First-principles data

monoclinic La6AuAs5 (space group C2/m)
functional: r²SCAN+rVV10
theoretical band gap with SOC: 0.00 eV

CuCo2FeCr8S16 (space group R3m)
functional: r²SCAN
hole effective mass in the ab plane: 0.64 m₀
hole mass parallel to the c-axis: 1.2 m₀